Simulation summary

PBE+D3(BJ) gives a two-dimensional crystal of 1T-hafnium diselenide (2 layers) an electron affinity of 5.03 eV.

DFT (LDA) gives the (100) surface of Pd2SnGe in Pmn21 (5.4 Å film) (remark: doubtful) a density of states within about 0.2 eV of the Fermi level of 0.459 states/eV per atom.

PET-MAD-S 1.6 (machine-learned potential) predicts that a (11-20) slab of trigonal ordered Ga0.5Al0.5P in P3m1, no. 156 (9.7 Å film) has a surface energy of 0.87 J/m2.

rev-vdW-DF2 gives a neutral V vacancy in rock-salt VC in Fm-3m (32-atom cell, V-rich) (remark: doubtful: it includes the strain energy of another functional's geometry) a formation energy of 4.69 eV.

DFT-PBE predicts that a neutral Al vacancy (V_Al) in alpha-lithium aluminate (64-atom cell, from the pure elements) (remark: doubtful: it includes the strain energy of another functional's geometry) has a formation energy of 11.44 eV.

HSE06@PBE gives a two-dimensional crystal of monoclinic ordered Hf0.5Zr0.5S2 in C2/m, no. 12 (1 layer) an electron affinity of 4.86 eV.

DFT-PBEsol predicts that trigonal Cd2ZnMg3S3Se3 in P31m, no. 157 has an electron effective mass of 0.15 m_e.

DFT (r2SCAN) predicts that hexagonal ordered Sn0.5Ge0.5 in P63mc, no. 186 has a density of states within about 0.2 eV of the Fermi level of 0.018 states/eV per atom.